r²SCAN+rVV10 run on cubic RbF (100)/tetragonal CuInSe2 (110) stack finished: work of separation = 0.327 J/m2, minimum atom–atom distance between film and substrate = 2.09 angstrom, interface dipole potential = -1.62 eV
r²SCAN+rVV10 run on hexagonal BN (0001)/tetragonal ThOTe (001) stack finished: work of separation = 0.296 J/m2, minimum atom–atom distance between film and substrate = 3.59 angstrom, interface dipole potential = -0.205 eV
r²SCAN+rVV10 run on hexagonal LaSeF (0001)/cubic AlAs (111)A stack, lattice match 3 finished: work of separation = 1.26 J/m2, minimum atom–atom distance between film and substrate = 2.33 angstrom, interface dipole potential = 0.737 eV
r²SCAN+rVV10 run on trigonal SrMg2Sb2 (0001)/cubic InSb (111)A stack finished: work of separation = 0.866 J/m2, minimum atom–atom distance between film and substrate = 2.88 angstrom, interface dipole potential = -0.379 eV